DFT results

According to r2SCAN, a complex of an Al substitutional on Zn and an Al substitutional on Zn (Al_{Zn}–Al_{Zn}) in zinc telluride in F-43m, No. 216 (charge 0, Cs symmetry, atom: one of the defect's two Al, with 1 Al and 4 Te as neighbours) has a largest eigenvalue of the on-site force-constant matrix (all other atoms held fixed) of 8.51 eV/Å², an intermediate principal value of the onsite force-constant tensor Φii (all other atoms clamped) of 8.39 eV/Å² and an on-site IFC (softest axis, other atoms fixed) of 4.11 eV/Å². At the r2SCAN level, a vacancy of Sb next to interstitial H in zinc-blende GaSb in F-43m (charge 0, Cs symmetry, atom: the defect's H, with 1 Ga as neighbours) shows a largest eigenvalue of the on-site force-constant matrix (all other atoms held fixed) of 12.2 eV/Å², an intermediate principal value of the onsite force-constant tensor Φii (all other atoms clamped) of 0.85 eV/Å², an on-site IFC (softest axis, other atoms fixed) of 0.83 eV/Å² and a decrease in harmonic zero-point energy on replacing hydrogen with deuterium of 50 meV. According to r2SCAN, a complex of a B substitutional on Si and a Cl substitutional on C (B_{Si}–Cl_{C}) in 4H-silicon carbide in P63mc, No. 186 (4H polytype, charge -1, C1 symmetry, atom: the defect's B, with 3 C as neighbours) has a largest eigenvalue of the on-site force-constant matrix (all other atoms held fixed) of 22.2 eV/Å², an intermediate principal value of the onsite force-constant tensor Φii (all other atoms clamped) of 21.6 eV/Å² and an on-site IFC (softest axis, other atoms fixed) of 11.3 eV/Å². According to r2SCAN, a complex of a N substitutional on P and a Si substitutional on Ga (N_{P}–Si_{Ga}) in zincblende gallium phosphide (charge -1, Cs symmetry, atom: the defect's Si, with 1 N, 2 P and 1 Ga as neighbours) has a largest eigenvalue of the on-site force-constant matrix (all other atoms held fixed) of 22.8 eV/Å², an intermediate principal value of the onsite force-constant tensor Φii (all other atoms clamped) of 9.79 eV/Å² and an on-site IFC (softest axis, other atoms fixed) of 8.73 eV/Å². At the r2SCAN level, P on N's site next to interstitial F in wurtzite GaN in P63mc (charge +3, C1 symmetry, atom: the defect's F, with 3 Ga as neighbours) (remark: the structure may be metastable in r2SCAN) shows a largest eigenvalue of the on-site force-constant matrix (all other atoms held fixed) of 13.6 eV/Å², an intermediate principal value of the onsite force-constant tensor Φii (all other atoms clamped) of 4.25 eV/Å² and an on-site IFC (softest axis, other atoms fixed) of 3.37 eV/Å². At the r2SCAN level, a complex of a Si substitutional on Zr and an Y substitutional on Zr (Si_{Zr}–Y_{Zr}) in baddeleyite (zirconia) (charge -1, C1 symmetry, atom: the defect's Si, with 4 O as neighbours) shows a largest eigenvalue of the on-site force-constant matrix (all other atoms held fixed) of 46.5 eV/Å², an intermediate principal value of the onsite force-constant tensor Φii (all other atoms clamped) of 41.1 eV/Å² and an on-site IFC (softest axis, other atoms fixed) of 28.7 eV/Å². According to r2SCAN, a Li substitutional on Zn (Li_{Zn}) in B4 zinc oxide (charge -1, C3v symmetry, atom: the defect's Li, with 4 O as neighbours) has a largest eigenvalue of the on-site force-constant matrix (all other atoms held fixed) of 5.01 eV/Å², an intermediate principal value of the onsite force-constant tensor Φii (all other atoms clamped) of 4.93 eV/Å² and an on-site IFC (softest axis, other atoms fixed) of 4.64 eV/Å². According to r2SCAN, a complex of a Ti substitutional on Hf and an O self-interstitial (Ti_{Hf}–O_{i}) in m-hafnium oxide (charge +1, C1 symmetry, atom: the defect's O, with 1 O and 3 Hf as neighbours) has a largest eigenvalue of the on-site force-constant matrix (all other atoms held fixed) of 26.9 eV/Å², an intermediate principal value of the onsite force-constant tensor Φii (all other atoms clamped) of 15.2 eV/Å² and an on-site IFC (softest axis, other atoms fixed) of 5.17 eV/Å². According to r2SCAN, a Na substitutional on Al (Na_{Al}) in α-alumina in R-3c, No. 167 (charge -2, C3 symmetry, atom: the defect's Na, with 6 O as neighbours) has a largest eigenvalue of the on-site force-constant matrix (all other atoms held fixed) of 15.4 eV/Å², an intermediate principal value of the onsite force-constant tensor Φii (all other atoms clamped) of 15.3 eV/Å² and an on-site IFC (softest axis, other atoms fixed) of 10.0 eV/Å². According to r2SCAN, a complex of an Y substitutional on La and an O self-interstitial (Y_{La}–O_{i}) in A-type lanthanum oxide (charge -2, at a 4-fold site of O, C1 symmetry, atom: the defect's O, with 1 Y, 3 La and 4 O as neighbours) (remark: the structure may be metastable in r2SCAN) has a largest eigenvalue of the on-site force-constant matrix (all other atoms held fixed) of 11.3 eV/Å², an intermediate principal value of the onsite force-constant tensor Φii (all other atoms clamped) of 9.25 eV/Å² and an on-site IFC (softest axis, other atoms fixed) of 8.13 eV/Å². At the r2SCAN level, a complex of an O substitutional on As and a Si substitutional on Ga (O_{As}–Si_{Ga}) in zincblende gallium arsenide in F-43m, No. 216 (charge +2, Cs symmetry, atom: the defect's O, with 1 Si and 1 Ga as neighbours) shows a largest eigenvalue of the on-site force-constant matrix (all other atoms held fixed) of 28.9 eV/Å², an intermediate principal value of the onsite force-constant tensor Φii (all other atoms clamped) of 5.45 eV/Å² and an on-site IFC (softest axis, other atoms fixed) of 3.07 eV/Å². At the r2SCAN level, a complex of a W substitutional on Hf and an O self-interstitial (W_{Hf}–O_{i}) in HZO in Pc, No. 7 (polar orthorhombic phase, Hf and Zr in alternate (001) planes, charge 0, at a 3-fold site of O, C1 symmetry, atom: the defect's O, with 1 W, 7 O and 2 Zr as neighbours) shows a largest eigenvalue of the on-site force-constant matrix (all other atoms held fixed) of 30.6 eV/Å², an intermediate principal value of the onsite force-constant tensor Φii (all other atoms clamped) of 9.69 eV/Å² and an on-site IFC (softest axis, other atoms fixed) of 7.49 eV/Å². According to r2SCAN, a complex of a N substitutional on O and an Y substitutional on Hf (N_{O}–Y_{Hf}) in hafnium silicate in I41/amd, No. 141 (charge 0, Cs symmetry, atom: the defect's N, with 1 Si, 1 Hf and 1 Y as neighbours) has a largest eigenvalue of the on-site force-constant matrix (all other atoms held fixed) of 30.7 eV/Å², an intermediate principal value of the onsite force-constant tensor Φii (all other atoms clamped) of 7.27 eV/Å² and an on-site IFC (softest axis, other atoms fixed) of 3.28 eV/Å². According to r2SCAN, a complex of a Si substitutional on B and a H interstitial defect (Si_{B}–H_{i}) in boron nitride in F-43m, No. 216 (charge 0, C3v symmetry, atom: the defect's H, with 1 Si and 3 B as neighbours) has a largest eigenvalue of the on-site force-constant matrix (all other atoms held fixed) of 26.3 eV/Å², an intermediate principal value of the onsite force-constant tensor Φii (all other atoms clamped) of 11.8 eV/Å², an on-site IFC (softest axis, other atoms fixed) of 11.8 eV/Å² and a decrease in harmonic zero-point energy on replacing hydrogen with deuterium of 111 meV. At the r2SCAN level, an O self-interstitial (O_{i}) in cubic yttrium oxide (charge +2, C1 symmetry, atom: the defect's O, with 2 O and 3 Y as neighbours) shows a largest eigenvalue of the on-site force-constant matrix (all other atoms held fixed) of 27.1 eV/Å², an intermediate principal value of the onsite force-constant tensor Φii (all other atoms clamped) of 14.2 eV/Å² and an on-site IFC (softest axis, other atoms fixed) of 3.37 eV/Å². At the r2SCAN level, a complex of C at a substitutional site and a F interstitial defect (C_{Ge}–F_{i}) in diamond-cubic germanium in Fd-3m, No. 227 (at the measured lattice, charge -1, C2v symmetry, atom: the defect's C, with 4 Ge as neighbours) (remark: the cell may be too small) shows a largest eigenvalue of the on-site force-constant matrix (all other atoms held fixed) of 12.8 eV/Å², an intermediate principal value of the onsite force-constant tensor Φii (all other atoms clamped) of 11.5 eV/Å² and an on-site IFC (softest axis, other atoms fixed) of 10.2 eV/Å². At the r2SCAN level, a complex of a C substitutional on S and a F substitutional on S (C_{S}–F_{S}) in molybdenite (molybdenum disulfide) in P63/mmc, No. 194 (2H polytype, at the measured lattice, charge -1, Cs symmetry, atom: the defect's F, with 3 Mo and 1 C as neighbours) shows a largest eigenvalue of the on-site force-constant matrix (all other atoms held fixed) of 9.67 eV/Å², an intermediate principal value of the onsite force-constant tensor Φii (all other atoms clamped) of 2.89 eV/Å² and an on-site IFC (softest axis, other atoms fixed) of 2.70 eV/Å². At the r2SCAN level, N on O's site next to N on O's site in MgO in Fm-3m (charge +3, C2v symmetry, atom: the other of the defect's two N, with 1 N and 4 Mg as neighbours) shows a largest eigenvalue of the on-site force-constant matrix (all other atoms held fixed) of 85.7 eV/Å², an intermediate principal value of the onsite force-constant tensor Φii (all other atoms clamped) of 19.6 eV/Å² and an on-site IFC (softest axis, other atoms fixed) of 6.12 eV/Å². According to r2SCAN, Be on In's site next to a vacancy of P in zinc-blende InP in F-43m (charge +2, C3v symmetry, atom: the defect's Be, with 3 P as neighbours) (remark: the defect has a further local mode, which wasn't calculated; further local modes may be missing) has a largest eigenvalue of the on-site force-constant matrix (all other atoms held fixed) of 8.93 eV/Å², an intermediate principal value of the onsite force-constant tensor Φii (all other atoms clamped) of 8.92 eV/Å² and an on-site IFC (softest axis, other atoms fixed) of 3.54 eV/Å². At the r2SCAN level, a H interstitial defect (H_{i}) in romarchite (tin monoxide) (charge +1, C1 but nearly Cs symmetry, atom: the defect's H, with 1 O as neighbours) (remark: the structure may be metastable in r2SCAN) shows a largest eigenvalue of the on-site force-constant matrix (all other atoms held fixed) of 37.3 eV/Å², an intermediate principal value of the onsite force-constant tensor Φii (all other atoms clamped) of 3.92 eV/Å², an on-site IFC (softest axis, other atoms fixed) of 2.27 eV/Å² and a decrease in harmonic zero-point energy on replacing hydrogen with deuterium of 88 meV.